Computed values

| crystal | symmetry | functional | result | measured |
|---|---|---|---|---|
| K2NiS2 | No. 36 | r²SCAN+rVV10 | ρ 2.93 g/cm^3; signed distance to the hull of all other phases (positive above) 26 meV/atom; cohesive energy 3.60 eV atom⁻¹ | - |
| Tm2Cd4Zn3 | No. 12 | r2SCAN | ρ 9.22 g/cm^3; DOS(E_F) 0.28 per eV per atom | - |
| KSiH3 | R3m | r2SCAN | ρ 1.26 g/cm^3; signed distance to the hull of all other phases (positive above) 70 meV/atom; cohesive energy 2.66 eV atom⁻¹ | - |
| PtSnGe | F-43m | PBEsol | ρ 10.54 g/cm^3; DOS(E_F) 0.37 per eV per atom | - |
| Hf2GeTe2 | R-3m | r²SCAN+rVV10 | ρ 8.87 g/cm^3; signed distance to the hull of all other phases (positive above) 11 meV/atom; cohesive energy 5.36 eV atom⁻¹; DOS(E_F) 0.25 per eV per atom | - |
| KY(SeO3)2 | No. 62 | r2SCAN | ρ 3.78 g/cm^3; signed distance to the hull of all other phases (positive above) -34 meV/atom; cohesive energy 4.65 eV atom⁻¹ | density = 3.831 g/cm³ (calculated from X-ray cell) |
| TlBa2O3F | No. 107 | r²SCAN+rVV10 | ρ 7.18 g/cm^3; signed distance to the hull of all other phases (positive above) 19 meV/atom; cohesive energy 4.79 eV atom⁻¹ | - |
| δ-Ni5Ga3 | - | r2SCAN | ρ 9.08 g/cm^3; signed distance to the hull of all other phases (positive above) -4 meV/atom; cohesive energy 4.33 eV atom⁻¹; DOS(E_F) 0.48 per eV per atom | - |
| LiC2O2 | I4/m | r2SCAN | ρ 1.50 g/cm^3; signed distance to the hull of all other phases (positive above) 317 meV/atom; cohesive energy 5.60 eV atom⁻¹ | - |
| ThCoC2 | No. 38 | r2SCAN | ρ 9.96 g/cm^3; signed distance to the hull of all other phases (positive above) -35 meV/atom; cohesive energy 6.80 eV atom⁻¹; DOS(E_F) 0.48 per eV per atom | - |
| Y3Ag3Sb4 | No. 220 | r2SCAN | ρ 7.31 g/cm^3; signed distance to the hull of all other phases (positive above) 125 meV/atom; cohesive energy 3.83 eV atom⁻¹ | - |
| CaBe2Ge2-type SrPd2Sb2 | - | r2SCAN | ρ 7.70 g/cm^3; signed distance to the hull of all other phases (positive above) -26 meV/atom; cohesive energy 3.85 eV atom⁻¹; DOS(E_F) 0.41 per eV per atom | - |